DFT results

HSE06 run on GaN, Mn_Ga–V_Ga pair, charge +1, spin 2, about C1 symmetry, nucleus: Ga with 4 N at 1.93 to 1.95 Å, 5.17 Å from the atom with the most spin (remark: a state with opposed spins is lower; the ground state is unsure) finished: nuclear quadrupole coupling constant (NQCC) of gallium-69 = 9.56 MHz, nuclear quadrupole coupling asymmetry η = 0.44, net spin within the atom's Voronoi cell = -0.004 electrons, local s-channel spin population (PAW-sphere projection) = -0.006 electrons, p contribution to the site's PAW-sphere spin magnetisation = -0.010 electrons, d-orbital spin population in the atom's PAW sphere = 0.009 electrons